First-principles data

Cr on Al's site in alpha-Al2O3 in R-3c (charge -1, spin 2, about C1 symmetry, nucleus: Cr with 6 O at 1.97 to 2.20 Å, part of the defect and with the most spin) was studied in PBEsol on HSE06 geometries, where its net spin within the atom's Voronoi cell equals 3.547 electrons.

Within HSE06 hybrid DFT, a complex of a substitutional La impurity at the Hf site and a substitutional F impurity at the O site (La(Hf)–F(O)) in monoclinic HfO₂ (charge -1, spin 1/2, on the O site with 3 Hf at a mean 2.08 Å, about C1 symmetry, nucleus: Hf with 7 O at 2.04 to 2.25 Å, 5.62 Å from the atom with the most spin) (remark: this charge is never the stable one) is found to have a net spin within the atom's Voronoi cell of 0.010 electrons, a s-orbital spin population in the atom's PAW sphere of 0.001 electrons and a d-orbital spin population in the atom's PAW sphere of 0.009 electrons.

A complex of a substitutional Ti impurity at the Si site and a substitutional P impurity at the C site (Ti(Si)–P(C)) in 4H-SiC (4H polytype, charge 0, spin 1/2, on the quasi-cubic site of C and the quasi-cubic site of Si, about Cs symmetry, nucleus: P with 3 Si at 2.15 to 2.16 Å and 1 Ti at 2.36 Å, part of the defect, 2.36 Å from the atom with the most spin) was studied in HSE06 hybrid DFT (remark: not fully relaxed), where its net spin within the atom's Voronoi cell equals 0.021 electrons, its s-orbital spin population in the atom's PAW sphere equals -0.003 electrons, its p-projected spin magnetization within the atom's PAW sphere equals -0.009 electrons and its d-orbital spin population in the atom's PAW sphere equals 0.011 electrons.

Within HSE06 hybrid DFT, a complex of the H interstitial and a substitutional W impurity at the Hf site (Hᵢ–W(Hf)) in ordered Hf₀.₅Zr₀.₅O₂ in Pc, no. 7 (polar orthorhombic phase, Hf and Zr in alternate (001) planes, charge -1, spin 1, about C1 symmetry, nucleus: Zr with 7 O at 2.04 to 2.26 Å, 3.41 Å from the atom with the most spin) is found to have a net spin within the atom's Voronoi cell of 0.006 electrons, a s-orbital spin population in the atom's PAW sphere of 0.003 electrons and a d-orbital spin population in the atom's PAW sphere of 0.004 electrons.

A substitutional Fe impurity at the Si site (Fe(Si)) in zinc-blende Si₀.₅Ge₀.₅ in F4̄3m, no. 216 (an ordered alloy, charge -2, spin 2, about Td symmetry, nucleus: Ge with 4 Si at 2.39 to 2.40 Å, 9.92 Å from the atom with the most spin, mean of 12 alike) was studied in DD-PBE0 on HSE06 geometries, where its net spin within the atom's Voronoi cell equals 0.002 electrons.

Within PBEsol on HSE06 geometries, the Co interstitial (Coᵢ) in diamond cubic Si in Fd3̄m, no. 227 (charge 0, spin 1/2, about D3d symmetry, nucleus: Si with 4 Si at 2.36 to 2.37 Å, 3.52 Å from the atom with the most spin, mean of 2 alike) (remark: not HSE06's ground state; another electronic state than HSE06's; not a gapped ground state in this method) is found to have a net spin within the atom's Voronoi cell of -0.001 electrons.

Interstitial Pt in wurtzite GaN in P63mc (charge +1, spin 1/2, about C1 symmetry, nucleus: Ga with 4 N at 1.92 to 1.98 Å and 1 Pt at 2.65 Å, 2.65 Å from the atom with the most spin) was studied in r²SCAN on HSE06 geometries, where its net spin within the atom's Voronoi cell equals -0.001 electrons.

Within PBEsol on HSE06 geometries, a complex of a substitutional Sc impurity at the Zr site and a substitutional Nb impurity at the Zr site (Sc(Zr)–Nb(Zr)) in baddeleyite (ZrO₂) (charge -1, spin 1/2, about C1 symmetry, nucleus: Zr with 7 O at 2.04 to 2.29 Å, 3.41 Å from the atom with the most spin) is found to have a net spin within the atom's Voronoi cell of 0.017 electrons.